[HSE06+BSE] Ca2BiPO6 [Cmc21, No. 36]: lowest direct exciton binding energy = 1.041 eV, lowest bright exciton energy = 3.927 eV, real part of the complex refractive index at 589 nm with excitonic effects = 2.004
[r2SCAN+D3(BJ)] hafnium molybdenum selenide (HfMo2Se8) [P-3m1, No. 164]: hole effective mass (harmonic mean over directions) = 0.500 m0
[optB88-vdW] palladium niobium sulfide (PdNb2S6) [C2/m, No. 12], at p = 1.5 GPa: electronic density of states near the Fermi level (within about 0.2 eV) = 0.170 states/eV per atom
[SevenNet-0 (machine-learned potential)] Ag-Au-Sn compound AgAuSn [F-43m, No. 216]: V/N = 23 Å3/atom
[DFT (PBEsol)] SnGe5SeTe5 [Cm, No. 8], uniaxial strain ε = -1.5% along [001]: calculated minimum vertical band gap = 0.462 eV
[r2SCAN meta-GGA] SnSi5C6 [P-4m2, No. 115] (remark: doubtful): hole effective mass (harmonic mean over directions) = 0.565 m0
[PET-MAD-S 1.6 (machine-learned potential)] CuAu3Ag2In4Sn2 [Amm2]: incompressibility = 72 GPa
[rVV10] C8H5ClN4 [P-1, No. 2], -0.5% equibiaxial strain in (001): hole effective mass (harmonic mean over directions) = 1.995 m0, E(ε) − E(0) = 0.069 meV atom⁻¹, direction-averaged in-plane stress σip (positive for tension) = -0.156 GPa